HgAg₂SiSe₂S₂ in Fmm2
functional: r2SCAN
atomic volume: 24.1 Å^3/atom